Simulation summary

* HgNa2SiS4 in I-4, No. 82: r²SCAN calculated density 3.43 g/cm3
* rubidium tetrafluoroferrate(III) in P4/mmm, No. 123: r2SCAN+U calculated density 3.71 g/cm3, energy relative to competing phases 14 meV/atom
* titanium tetrafluoride in P21/m, No. 11, ISPIN = 1: r2SCAN+rVV10 calculated density 3.01 g/cm3, E_coh 5.34 eV per atom; vs experiment: TiF4 (Pnma): density 2.798 g/cm³ (293.7 K), cohesive energy 5.06 eV per atom (heats of formation)
* Mg3B2N4 in Ccce, No. 68: r²SCAN calculated density 1.93 g/cm3, energy relative to competing phases 44 meV/atom, E_coh 5.16 eV per atom
* CrInMnI6 in P-31c, No. 163: r2SCAN+U+rVV10 calculated density 5.31 g/cm3, energy relative to competing phases 104 meV/atom, electronic density of states at the Fermi level N(E_F) 0.08 per eV per atom
* Cr4LiO2N3 in R-3m, No. 166: r²SCAN calculated density 5.43 g/cm3, energy relative to competing phases 9 meV/atom, E_coh 5.04 eV per atom
* PtNi2O4 in Imma, No. 74: r2SCAN+U calculated density 8.14 g/cm3
* phi-In2Ag in I4/mcm, No. 140: r²SCAN calculated density 8.33 g/cm3, energy relative to competing phases 19 meV/atom, E_coh 2.60 eV per atom, electronic density of states at the Fermi level N(E_F) 0.38 per eV per atom
* In2Ba3O4S2 in Amm2, No. 38: r2SCAN+rVV10 calculated density 5.08 g/cm3, energy relative to competing phases 186 meV/atom, E_coh 4.82 eV per atom
* Mo3FeO6 in Pc, No. 7: r2SCAN+U calculated density 6.20 g/cm3
* TaKCs2S4 in I-42m, No. 121: GGA-PBE calculated density 3.53 g/cm3, energy relative to competing phases 53 meV/atom, E_coh 4.10 eV per atom
* BeMgNa2F6 in Fm-3m, No. 225: r²SCAN calculated density 3.19 g/cm3, energy relative to competing phases 115 meV/atom, E_coh 4.61 eV per atom